gas-phase dissociation ZnMe(NEt2) → ZnMe + NEt2 by PBE0-D3(BJ)//ωB97X-D3(BJ) (remark: not checked against measurements) -> bond dissociation energy at 0 K 2.91 eV
gas-phase dissociation SiH(NMe2) → SiH + NMe2 by CCSD(T)//ωB97X-D3(BJ) (remark: not checked against measurements) -> bond dissociation energy at 0 K 4.12 eV
cleavage of the ZrO–Cl bond in gas-phase ZrOCl by r2SCAN-D4//ωB97X-D3(BJ) (remark: not checked against measurements; a ground state's spin is unsure) -> bond dissociation energy at 0 K 4.96 eV
cleavage of the B(PH₃)–Cl bond in gas-phase BCl(PH₃) by r2SCAN-D4//ωB97X-D3(BJ) (remark: not checked against measurements; a ground state's spin is unsure; the neutral has a lower form) -> bond dissociation energy at 0 K 4.60 eV
the gas-phase dissociation Si(allyl)H3 → SiH3 + allyl by PBE0-D3(BJ)//ωB97X-D3(BJ) (remark: not checked against measurements) -> bond dissociation energy at 0 K 2.88 eV
gas-phase dissociation Se(NMe2)2 → Se(NMe2) + NMe2 by B2GP-PLYP-D3(BJ)//ωB97X-D3(BJ) (remark: not checked against measurements) -> bond dissociation energy at 0 K 1.77 eV
gas-phase dissociation NHEt → C2H5 + NH, parent molecule: ethylaminyl radical by PBE0-D3(BJ)//ωB97X-D3(BJ) (remark: not checked against measurements) -> bond dissociation energy at 0 K 3.34 eV
loss of SiH₃ from Sc(SiH₃)₃ to give Sc(SiH₃)₂ in the gas phase by PBE0-D3(BJ)//ωB97X-D3(BJ) (remark: not checked against measurements; an electronic state is unsure) -> bond dissociation energy at 0 K 2.20 eV
gas-phase dissociation Ta(OMe) → Ta + OCH3 by B2GP-PLYP-D3(BJ)//ωB97X-D3(BJ) (remark: not checked against measurements; includes a large, rough spin-orbit shift; spin-contaminated; an atom's spin-orbit lowering may be too small) -> bond dissociation energy at 0 K 4.36 eV
cleavage of the SeO₂Cl–Cl bond in gas-phase SeO₂Cl₂ by PBE0-D3(BJ)//ωB97X-D3(BJ) (remark: not checked against measurements) -> bond dissociation energy at 0 K 1.99 eV
the gas-phase dissociation ZnCl(NiPr2) → ZnCl + NiPr2 by ωB97M-V//ωB97X-D3(BJ) (remark: not checked against measurements) -> bond dissociation energy at 0 K 3.03 eV
the gas-phase dissociation AsHMe2 → AsMe2 + H by ωB97M-V//ωB97X-D3(BJ) (remark: not checked against measurements) -> bond dissociation energy at 0 K 3.03 eV